Computed values

amorphous indium-zinc oxide (1:5 In:Zn), Zn atom (bonded to 4 O; 2.70 Å from the defect) at an O vacancy (charge 0; the missing O was bonded to 4 Zn; nearest metals Zn at 1.6 Å, Zn at 1.8 Å, Zn at 1.8 Å, Zn at 2.2 Å and Zn at 2.7 Å)
functional: r2SCAN
remark: not checked against measurements; a learned potential made the glass; it may ionize in a larger cell; with the core hole its sign may differ
initial-state Zn 1s core-level binding energy shift relative to the Zn average in the defect-free film: -0.24 eV
initial-state Zn 1s core-level binding energy shift relative to the same atom in the defect-free structure: 0.01 eV

cubic boron arsenide, Mo_B, defect charge +1, spin magnetic moment 2 μ_B
functional: HSE06 (partly with r2SCAN force constants) + T-matrix
remark: not checked against measurements; leaves out scattering by the defect's spin or reorientation; from a small supercell, whose images affect the defect strongly
lowest resonance frequency of phonon scattering from scattering phase shifts, sharp and broad resonances alike: 2.5 THz

amorphous-phase GaF₃, reaction Ga* + 3 F* + PMe3(g) → Ga vacancy + GaF3(PMe3)(g) at a top Ga atom (originally bonded to 5 F), 1.39 nm^2 surface supercell
functional: r2SCAN+rVV10
remark: not checked against measurements; one site of one small amorphous model
overall energy of reaction per atom etched: 1.26 eV

HfSiO4 [I41/amd], Co on Hf's site, charge -1, spin 2, about C2v symmetry, nucleus: Si with 4 O at 1.61 to 1.62 Å, 2.79 Å from the atom with the most spin
functional: HSE06
net spin within the atom's Voronoi cell: 0.000 electrons
l = 0 projected spin population in the atom's PAW sphere: -0.001 electrons
PAW-sphere p spin population of the atom: 0.001 electrons
atomic d spin population ρ_d (PAW sphere): -0.001 electrons